First-principles data

When HfO2:(Y,Nb) in the polar Pca2₁ phase, on 6.25% and 6.25% of cation sites respectively ((001) film at 0% biaxial strain, one quasi-random Hf28Y2Nb2O64 cell, uniform polarization reversal through the tetragonal structure) is calculated with r2SCAN+rVV10, the mean travel of the anions relative to the cations is 0.569 Å and the effective charge of an anion over its travel is -1.96 e. When wurtzite Al0.67Sc0.33N co-doped with Ca (4.17% of cation sites) and Ti (4.17% of cation sites) (stress-free, one quasi-random Al28Sc16Ti2Ca2N48 cell, uniform polarization reversal through the layered hexagonal structure) is calculated with r2SCAN+rVV10, the mean travel of the anions relative to the cations is 1.024 Å and the effective charge of an anion over its travel is -3.06 e. When ZrO2:(Sc,Mo) in the polar Pca2₁ phase, on 6.25% and 3.12% of cation sites respectively (stress-free, one quasi-random Zr29Sc2MoO64 cell, uniform polarization reversal through the tetragonal structure) is calculated with r2SCAN+rVV10, the mean travel of the anions relative to the cations is 0.568 Å and the effective charge of an anion over its travel is -1.97 e. When polar orthorhombic (Pca21) ZrO2 with Ga on 6.25% of the cation sites and compensating vacancies on 1.56% of the O sites ((111) film at 0% biaxial strain, one quasi-random Zr30Ga2O63 cell, uniform polarization reversal with oxygen crossing the cation planes, through Pbcm) is calculated with r2SCAN+rVV10, the mean travel of the anions relative to the cations is 0.763 Å and the effective charge of an anion over its travel is -2.01 e. We ran r2SCAN+rVV10 on polar orthorhombic (Pca21) HfO2 with Sr on 3.12% of the cation sites and Ta on 6.25% of the cation sites (stress-free, one quasi-random Hf29Ta2SrO64 cell, uniform polarization reversal through the tetragonal structure) and found that its mean travel of the anions relative to the cations is 0.574 Å and its effective charge of an anion over its travel is -1.95 e. When Sn-substituted Pca2₁ HfO2, 6.25% of cation sites ((111) film at +2% biaxial strain, one quasi-random Hf30Sn2O64 cell, uniform polarization reversal with the polar and spacer layers swapping roles) is calculated with r2SCAN+rVV10, the mean travel of the anions relative to the cations is 0.503 Å and the effective charge of an anion over its travel is -1.91 e. We ran r2SCAN+rVV10 on polar orthorhombic (Pca21) ZrO2 with Zn on 3.12% of the cation sites and compensating vacancies on 1.56% of the O sites ((001) film at +2% biaxial strain, one quasi-random Zr31ZnO63 cell, uniform polarization reversal through the tetragonal structure) (remark: the tetragonal structure is no minimum here, so the path may pass by others) and found that its mean travel of the anions relative to the cations is 0.484 Å and its effective charge of an anion over its travel is -1.88 e. We ran r2SCAN+rVV10 on GaN (wurtzite), In content 16.7% of cation sites ((0001) film at +1% biaxial strain, one quasi-random Ga40In8N48 cell, uniform polarization reversal through the layered hexagonal structure) and found that its mean travel of the anions relative to the cations is 1.256 Å and its effective charge of an anion over its travel is -3.01 e. We ran r2SCAN+rVV10 on polar orthorhombic (Pca21) Hf0.5Zr0.5O2 with La on 12.5% of the cation sites and compensating vacancies on 3.12% of the O sites ((001) film at +2% biaxial strain, one quasi-random Hf14Zr14La4O62 cell, uniform polarization reversal with oxygen crossing the cation planes, through Pbcm) (remark: the polar phase is strongly distorted; includes an atom's hop to another site) and found that its mean travel of the anions relative to the cations is 0.872 Å and its effective charge of an anion over its travel is -2.04 e. We ran r2SCAN+rVV10 on wurtzite GaN with Lu on 33.3% of the cation sites ((0001) film at +2% biaxial strain, one quasi-random Ga32Lu16N48 cell, uniform polarization reversal through the layered hexagonal structure) and found that its mean travel of the anions relative to the cations is 1.054 Å and its effective charge of an anion over its travel is -3.11 e. We ran r2SCAN+rVV10 on polar orthorhombic (Pca21) ZrO2 with Ti on 12.5% of the cation sites ((111) film at -2% biaxial strain, one quasi-random Zr28Ti4O64 cell, uniform polarization reversal through the tetragonal structure) (remark: the tetragonal structure is distorted) and found that its mean travel of the anions relative to the cations is 0.595 Å and its effective charge of an anion over its travel is -1.99 e. We ran r2SCAN+rVV10 on polar orthorhombic (Pca21) HfO2 with In on 6.25% of the cation sites and compensating vacancies on 1.56% of the O sites ((111) film at -2% biaxial strain, one quasi-random Hf30In2O63 cell, uniform polarization reversal through the tetragonal structure) (remark: the tetragonal structure is distorted) and found that its mean travel of the anions relative to the cations is 0.560 Å and its effective charge of an anion over its travel is -1.96 e. We ran r2SCAN+rVV10 on wurtzite AlN with Zn on 16.7% of the cation sites and Hf on 16.7% of the cation sites ((0001) film at +3% biaxial strain, one quasi-random Al32Zn8Hf8N48 cell, uniform polarization reversal through the layered hexagonal structure) and found that its mean travel of the anions relative to the cations is 0.972 Å and its effective charge of an anion over its travel is -3.06 e. We ran r2SCAN+rVV10 on polar orthorhombic (Pca21) ZrO2 with Nd on 6.25% of the cation sites and compensating vacancies on 1.56% of the O sites ((111) film at 0% biaxial strain, one quasi-random Zr30Nd2O63 cell, uniform polarization reversal with oxygen crossing the cation planes, through Pbcm) and found that its mean travel of the anions relative to the cations is 0.711 Å and its effective charge of an anion over its travel is -2.02 e. When polar orthorhombic (Pca21) Hf0.5Zr0.5O2 with Ba on 3.12% of the cation sites and compensating vacancies on 1.56% of the O sites ((001) film at +2% biaxial strain, one quasi-random Zr16Hf15BaO63 cell, uniform polarization reversal with the polar and spacer layers swapping roles) is calculated with r2SCAN+rVV10, the mean travel of the anions relative to the cations is 0.488 Å and the effective charge of an anion over its travel is -1.87 e. We ran r2SCAN+rVV10 on polar orthorhombic (Pca21) HfO2 with Sc on 6.25% of the cation sites and compensating vacancies on 1.56% of the O sites ((111) film at +1% biaxial strain, one quasi-random Hf30Sc2O63 cell, uniform polarization reversal through the tetragonal structure) (remark: the tetragonal structure is distorted) and found that its mean travel of the anions relative to the cations is 0.527 Å and its effective charge of an anion over its travel is -1.94 e. When ferroelectric Pca21-phase ZrO2 with uncompensated V_O (1.56% of O sites) ((001) film at +2% biaxial strain, Zr32O63 cell, uniform polarization reversal through the tetragonal structure) is calculated with r2SCAN+rVV10, the mean travel of the anions relative to the cations is 0.551 Å and the effective charge of an anion over its travel is -1.89 e. We ran r2SCAN+rVV10 on wurtzite ZnO co-doped with Li (16.7% of cation sites) and Sc (16.7% of cation sites) (stress-free, one quasi-random Zn32Li8Sc8O48 cell, uniform polarization reversal through the layered hexagonal structure) and found that its mean travel of the anions relative to the cations is 0.954 Å and its effective charge of an anion over its travel is -1.99 e.